Calculated properties

We ran r²SCAN+rVV10 shifted to the HSE06 gap on Cs2NiFeS4 in No. 70 and found that its index of refraction along a at a wavelength of 589 nm is 2.49, its real part of the refractive index for E ∥ b at 589 nm is 2.89 and its refractive index along the c axis at 589 nm is 2.66.
When NiRh2Pt5 in Fmmm is calculated with r2SCAN, the average Bader volume per Ni atom is 10.2 Å3, the average Bader volume per Rh atom is 13.5 Å3 and the average Bader volume per Pt atom is 15.8 Å3.